DFT results

Formula; Space group; Case; Theory; Remark; Result
monoclinic HfO2; -; iron in an interstitial position; G₀W₀@r2SCAN + r2SCAN relaxation energies; "a lower state may be missing; less sure for a partly filled d or f shell; a charge may not be stable; the host's gap may be too narrow; not converged with the cell's size; not checked against measurements"; E(-1/-2) - E_VBM 5.51 eV
beta-Si3N4; P63/m; Sb on Si's site; G₀W₀@r2SCAN + r2SCAN relaxation energies; "the host's gap may be too narrow; not converged with the cell's size; not checked against measurements"; E(+1/-1) - E_VBM 3.13 eV